CdCl2-type CoCl2 in R-3m (-1.5% biaxial strain in the (0001) plane) was studied in rev-vdW-DF2, where its strain component in the direction normal to (0001) equals 0.963 %.
Within DFT-PBE, LuYSe2F2 in R-3m (biaxial ε_∥ = +1.6%, (0001) plane) is found to have a strain component in the direction normal to (0001) of -0.740 %.
Within PBE+D3(BJ), ordered In0.5Ga0.5S0.5Se0.5 in P-3m1 (biaxial ε_∥ = +3.6%, (0001) plane) is found to have a strain component in the direction normal to (0001) of -2.379 %.
Within rev-vdW-DF2, ordered W0.5Mo0.5Se0.5Te1.5 in P3m1 (biaxial ε_∥ = -0.75%, (0001) plane) is found to have a strain component in the direction normal to (0001) of 0.358 %.
Within DFT-PBEsol, FeCo7 in P-6m2 (+1.6% biaxial strain in the (0001) plane) is found to have a strain component in the direction normal to (0001) of -0.988 %.
Pt3Se4S2 in R3 (biaxial ε_∥ = -1%, (0001) plane) was studied in PBE+D3(BJ), where its strain component in the direction normal to (0001) equals 1.599 %.
LaYO3 in P-3m1 (+0.8% biaxial strain in the (0001) plane) was studied in DFT (LDA), where its strain component in the direction normal to (0001) equals -1.006 %.
Within DFT-PBEsol, TiSi3C4 in P3m1 (biaxial ε_∥ = +1.6%, (0001) plane) is found to have a strain component in the direction normal to (0001) of -0.611 %.
Within DFT-PBEsol, VZr4C5 in R-3m (biaxial ε_∥ = -0.75%, (0001) plane) is found to have a strain component in the direction normal to (0001) of 0.460 %.
ordered Hf0.5Zr0.5SSe in P-3m1 (biaxial ε_∥ = +2%, (0001) plane) was studied in PBE+D3(BJ), where its strain component in the direction normal to (0001) equals -0.855 %.
Within DFT-PBEsol, wurtzite ZnSe in P63mc (+1% biaxial strain in the (0001) plane) is found to have a strain component in the direction normal to (0001) of -0.607 %.
AlBNP in P-6m2 (biaxial ε_∥ = -0.75%, (0001) plane) was studied in PBE+D3(BJ), where its strain component in the direction normal to (0001) equals 0.192 %.
Pt3Se4Te2 in P-3m1 (biaxial ε_∥ = -0.75%, (0001) plane) was studied in PBE+D3(BJ), where its strain component in the direction normal to (0001) equals 1.047 %.
NiAs-type titanium monosulphide (biaxial ε_∥ = +2.25%, (0001) plane) was studied in DFT (LDA), where its strain component in the direction normal to (0001) equals -1.597 %.
Within DFT-PBE, Sc5Al2N7 in R-3m (+1.5% biaxial strain in the (0001) plane) is found to have a strain component in the direction normal to (0001) of -0.552 %.
Cu2AgCo2 in R-3m (biaxial ε_∥ = +2.4%, (0001) plane) was studied in DFT-PBE, where its strain component in the direction normal to (0001) equals -1.638 %.